Calculated properties

| formula | system | theory | remark | lower limit of log10 of the uptake rate on TiSi2(001) over that on SiO2 (150 °C) | lower limit of log10 of the uptake rate on TiSi2(001) over that on SiO2 (250 °C) | lower limit of log10 of the uptake rate on TiSi2(001) over that on SiO2 (350 °C) | upper limit of log10 of the uptake rate on TiSi2(001) over that on SiO2 (150 °C) | upper limit of log10 of the uptake rate on TiSi2(001) over that on SiO2 (250 °C) | upper limit of log10 of the uptake rate on TiSi2(001) over that on SiO2 (350 °C) |
|---|---|---|---|---|---|---|---|---|---|
| bare C54-TiSi2(001) vs. a-SiO2 (4.1 OH/nm²) | initial uptake of HfCl4 after the inhibitor aniline (100 Pa; a full layer wherever it stays), precursor at 10 Pa | transition-state theory on r2SCAN+rVV10 (no better than guessing on published processes) | this method missed its lab check on sticking probabilities; first steps on ideal surfaces, not a film's selectivity; one patch of a glass that a learned potential made; the limits are for a further step that takes 1 s or no time; the slab has a lower form; this approach missed its lab check on selectivity; uptake on TiSi2(001) is rough | -34.2 | -31.1 | -28.9 | -19.1 | -16.4 | -14.4 |